Calculated properties

(0 0 1) monoclinic FePt3Ga surface (C2/c, monoclinic), 8.7 Å film / r2SCAN+rVV10 / magnetic moment per atom 0.8 Bohr magnetons per atom
tetragonal LaAg2AlIn (P4/mmm, tetragonal) / HSE06 hybrid DFT (remark: doubtful: it includes the strain energy of another functional's geometry) / enthalpy of formation -0.4 eV/atom
(1 1 0) tetragonal HfZr2CN2 surface (I4/mmm, tetragonal), 9.1 Å film / PET-OMAD-S (machine-learned potential) / surface energy σ 1.6 J m⁻²
Mg3Pt4Zn (C2/m), Pb substituting for Mg (next to 8 Pt and 4 Zn), 1 in 12 / BEEF-vdW (remark: doubtful: it includes the strain energy of another functional's geometry) / energy of substitution 2.4 eV
YPtZnAl2 (I4mm), (100) surface, 10.2 Å film / HSE06 hybrid DFT / calculated bandgap energy 0.0 eV
tetragonal Sc5Ru4Rh (P4/mmm, tetragonal) / optB88-vdW / DOS near E_F (about ±0.2 eV) 0.725 states/eV per atom
pyrite-type GeN2 (Pa-3), Mg substituting for Ge, 12.5% Mg / r2SCAN meta-GGA / calculated largest energy gap near the Fermi level 2.519 eV / calculated HOMO-LUMO gap 0.000 eV
tetragonal MgZrRuRh (P4mm, tetragonal), Sn on the Mg site, 1 in 8 / DFT (PBEsol) / DOS near E_F (about ±0.4 eV) 0.422 states/eV per atom
trigonal SrMn2Sb2 (P-3m1, trigonal), Te on the Sb site, 1 in 12 / HSE06 hybrid DFT / calculated largest energy gap near the Fermi level 0.738 eV / calculated HOMO-LUMO gap 0.000 eV
orthorhombic digallium trisulfide (Cmc21, orthorhombic), free-standing 2D crystal, 1 layer / HSE06+D3 / calculated smallest direct gap 3.026 eV [observed: bulk Ga2S3 (Cc): band gap 3.2 eV]
monoclinic Ti5NbC3 (C2/m, monoclinic), Ag on the Ti site (site 2 of 4), 1 in 20 / r2SCAN+SOC (remark: doubtful: it includes the strain energy of another functional's geometry) / energy of substitution 3.3 eV
(0 0 1) orthorhombic SrLaCo surface (Cmcm, orthorhombic), 5.9 Å film / r2SCAN meta-GGA / electron work function 2.4 eV
FeCo3Ge (Cmcm), (001) surface, 7.9 Å film / DFT (PBEsol) / surface energy σ 2.1 J m⁻²
(1 1 0) tetragonal BaGeAs2 surface (I-42d, tetragonal), 10.5 Å film / DFT (PBEsol) / electron affinity (EA) 3.3 eV
tetragonal americium(III) oxychloride (P4/nmm, tetragonal), neutral Li in an interstitial position, 24-atom cell / DFT (PBEsol) / net μ_spin per cell 49 Bohr magnetons / highest spin magnetic moment among all atomic sites 5.412 Bohr magnetons
(10-10) hexagonal UPtAl surface (P-62m, hexagonal), 11.9 Å film / DFT (PBEsol) / electron work function 3.1 eV
monoclinic Li2Ga2SeS3 (C2, monoclinic) / WC (remark: doubtful: it includes the strain energy of another functional's geometry) / enthalpy of formation -1.0 eV/atom
InSnBi (P3m1), (11-20) surface, 8.5 Å film / r2SCAN meta-GGA / surface energy σ 0.2 J m⁻²
IrBiSe (P213), Sn substituting for Bi, 1 in 8 / r2SCAN+rVV10 / calculated largest energy gap near the Fermi level 0.718 eV / calculated HOMO-LUMO gap 0.000 eV
(0 0 1) monoclinic V10Mo surface (C2/m, monoclinic), 5.6 Å film / r2SCAN meta-GGA / surface energy σ 3.2 J m⁻²
ScMoC2, film, in (11-20) orientation,, about 8 Å thick (on the ordered crystal's own axes), with Y for the outermost Sc / DFT (PBEsol) / DOS near E_F (about ±0.2 eV) 0.455 states/eV per atom / DOS spin polarization near E_F -3.02 % / highest spin magnetic moment among all atomic sites 0.245 Bohr magnetons
hexagonal Sc2AsTe (P63/mmc, hexagonal) / DFT-LDA / DOS near E_F (about ±0.4 eV) 0.477 states/eV per atom
Fe13Si3 (Pm-3m), neutral Fe vacancy (site 2 of 4), 32-atom cell, Fe-rich / r2SCAN meta-GGA (remark: doubtful: it includes the strain energy of another functional's geometry) / formation energy 1.7 eV
(1 0 0) orthorhombic Ga2BN3 surface (Imm2, orthorhombic), 8.8 Å film / DFT-LDA / electron affinity (EA) 3.8 eV